First-principles data

We ran SCC-DFTB (tight binding) on 4H diamond (C) [P63/mmc] (+1.6% uniaxial strain along [0001], other dimensions held) and found that its ΔE vs. the undeformed cell is 6.145 meV per atom and its axial stress under uniaxial loading (tensile positive) is 21.20 GPa. When beta-Si<sub>3</sub>N<sub>4</sub> [P6<sub>3</sub>/m, no. 176] (+3% [11-20] uniaxial strain, lateral dimensions fixed) is calculated with GFN1-xTB (tight binding), the ΔE vs. the undeformed cell is 9.980 meV per atom and the axial stress under uniaxial loading (tensile positive) is 9.290 GPa. We ran PBE+D3(BJ) on trigonal GaIn<sub>5</sub>Te<sub>2</sub>Se<sub>4</sub> [P3m1, no. 156] (+1.5% [11-20] uniaxial strain, lateral dimensions fixed) and found that its ΔE vs. the undeformed cell is 1.226 meV per atom and its axial stress under uniaxial loading (tensile positive) is 0.886 GPa. We ran PBE+D3(BJ) on alpha-cristobalite GeO<sub>2</sub> ((001)-plane biaxial strain: -1.2%) and found that its ΔE vs. the undeformed cell is 0.610 meV per atom and its mean biaxial stress (tension positive) is -0.507 GPa. We ran GFN1-xTB (tight binding) on rhombohedral SiGe [R-3m, no. 166] (+3% [11-20] uniaxial strain) and found that its ΔE vs. the undeformed cell is 6.591 meV per atom and its axial stress under uniaxial loading (tensile positive) is 2.936 GPa. We ran MACE-MPA-0 (machine-learned potential) on rhombohedral ScLaB<sub>2</sub>O<sub>6</sub> [R-3, no. 148] (+1.5% [11-20] uniaxial strain) and found that its ΔE vs. the undeformed cell is 1.228 meV per atom and its axial stress under uniaxial loading (tensile positive) is 2.241 GPa. We ran MACE-MPA-0 (machine-learned potential) on La4Y2O9 [C2/m] (+3% biaxial strain in the (001) plane) and found that its ΔE vs. the undeformed cell is 5.437 meV per atom and its mean biaxial stress (tension positive) is 1.801 GPa. We ran MEAM (force field) on tetragonal NiCoFe<sub>2</sub> [P4mm, no. 99] (+4.5% [110] uniaxial strain) and found that its ΔE vs. the undeformed cell is 10.67 meV per atom and its axial stress under uniaxial loading (tensile positive) is 7.021 GPa. We ran r²SCAN on SnCsIBr<sub>2</sub> perovskite [P4/mmm, no. 123] (+1% [110] uniaxial strain) and found that its ΔE vs. the undeformed cell is 0.276 meV per atom and its axial stress under uniaxial loading (tensile positive) is 0.231 GPa. We ran GGA-PBE on half-Heusler TiPtGe [F-43m] (+0.8% uniaxial strain along [001]) and found that its ΔE vs. the undeformed cell is 0.357 meV per atom and its axial stress under uniaxial loading (tensile positive) is 0.836 GPa. When monoclinic TaAlO<sub>4</sub> [C2/m, no. 12] (-0.75% [010] uniaxial strain) is calculated with PET-MAD-S 1.6 (machine-learned potential), the ΔE vs. the undeformed cell is 0.610 meV per atom and the axial stress under uniaxial loading (tensile positive) is -2.249 GPa. We ran EAM (force field) on B2 NiAl [Pm-3m] (-3% biaxial strain in the (110) plane, other dimensions held) and found that its ΔE vs. the undeformed cell is 27.51 meV per atom and its mean biaxial stress (tension positive) is -14.13 GPa. We ran GGA-PBE on ZnAl2O4 spinel [Fd-3m] (+3% biaxial strain in the (001) plane, other dimensions held) and found that its ΔE vs. the undeformed cell is 20.79 meV per atom and its mean biaxial stress (tension positive) is 10.98 GPa. We ran MACE-MPA-0 (machine-learned potential) on rhombohedral Ti<sub>2</sub>Zr<sub>3</sub>Pb<sub>5</sub>O<sub>15</sub> [R3m, no. 160] ((0001)-plane biaxial strain: -2.4%) and found that its ΔE vs. the undeformed cell is 13.76 meV per atom and its mean biaxial stress (tension positive) is -6.507 GPa. We ran MACE-MPA-0 (machine-learned potential) on rhombohedral Nb<sub>2</sub>LiKO<sub>6</sub> [R3, no. 146] ((0001)-plane biaxial strain: -1%) and found that its ΔE vs. the undeformed cell is 2.087 meV per atom and its mean biaxial stress (tension positive) is -2.207 GPa. When tetragonal Ta<sub>2</sub>AgLaO<sub>7</sub> [I-4m2, no. 119] (-1% [110] uniaxial strain) is calculated with PET-OMat-S (machine-learned potential), the ΔE vs. the undeformed cell is 0.673 meV per atom and the axial stress under uniaxial loading (tensile positive) is -1.440 GPa. When tetragonal Ni<sub>12</sub>FeMn<sub>3</sub> [P4/mmm, no. 123] ((001)-plane biaxial strain: +3%) is calculated with MEAM (force field), the ΔE vs. the undeformed cell is 13.08 meV per atom and the mean biaxial stress (tension positive) is 5.946 GPa. When Cu2ZnSnSe4 [I-42m] (+4.5% biaxial strain in the (001) plane) is calculated with GGA-PBE, the ΔE vs. the undeformed cell is 17.53 meV per atom. We ran GGA-PBE on rhombohedral InBP<sub>2</sub> [R3m, no. 160] ((0001)-plane biaxial strain: +2.4%) and found that its ΔE vs. the undeformed cell is 9.046 meV per atom and its mean biaxial stress (tension positive) is 3.248 GPa. We ran HSE on monoclinic Hg<sub>2</sub>Cd<sub>3</sub>S<sub>2</sub>Te<sub>3</sub> [Cm, no. 8] ((001)-plane biaxial strain: -3%) (remark: doubtful: it includes the strain energy of another functional's geometry) and found that its ΔE vs. the undeformed cell is 26.18 meV per atom. When trigonal AlGaAsSb [P3m1, no. 156] (+2% equibiaxial strain in (0001), other strain components zero) is calculated with DFT-LDA, the ΔE vs. the undeformed cell is 9.551 meV per atom and the mean biaxial stress (tension positive) is 2.961 GPa. When In4TeSeS2 [Pm] ((001) plane strained biaxially by -2.25%) is calculated with MACE-MPA-0 (machine-learned potential) (remark: doubtful: it relaxed to a cell whose proportions differ from the given one's by over 8%), the ΔE vs. the undeformed cell is 3.666 meV per atom and the mean biaxial stress (tension positive) is -0.960 GPa. We ran PBE+D3(BJ) on Sb2SeTe2 [R3m] (+1% uniaxial strain along [1-100], other dimensions held) and found that its ΔE vs. the undeformed cell is 0.743 meV per atom and its axial stress under uniaxial loading (tensile positive) is 0.827 GPa. When AuSbTe2 [R3m] (-3% biaxial strain in the (11-20) plane) is calculated with PET-OMAD-S (machine-learned potential), the ΔE vs. the undeformed cell is 13.74 meV per atom and the mean biaxial stress (tension positive) is -2.933 GPa.